## ScAl2 [P6/mmm]
DFT (r2SCAN) results
formation energy: -0.50 eV atom⁻¹
measured: ScAl2 (Fd-3m): formation enthalpy -141.6 kJ/mol (reaction calorimetry)

## Fe2GaC [P-6m2]
PET-OMat-S (machine-learned potential) results
formation energy: -0.05 eV atom⁻¹

## La<sub>2</sub>Ni<sub>3</sub>MnGa<sub>4</sub> [P-4m2, #115]
DFT (PBEsol) results
formation energy: -0.47 eV atom⁻¹

## BaNiPdP<sub>4</sub> [I-4m2, #119]
MS0 results
remark: doubtful: it includes the strain energy of another functional's geometry
formation energy: -0.63 eV atom⁻¹

## Ti3Ru4Pt2Al3 [P-3m1]
MACE-MPA-0 (machine-learned potential) results
formation energy: -0.90 eV atom⁻¹

## Pb<sub>2</sub>Hg<sub>3</sub>SSe<sub>4</sub> [R3m, #160]
DFT-LDA results
formation energy: -0.34 eV atom⁻¹

## ordered Li<sub>2</sub>TlAlSe<sub>1.5</sub>S<sub>2.5</sub> [P1, #1]
PET-MAD-S 1.6+D3(BJ) (machine-learned potential) results
formation energy: -1.12 eV atom⁻¹

## ZrGe [F-43m, #216]
DFT (r2SCAN) results
formation energy: 0.11 eV atom⁻¹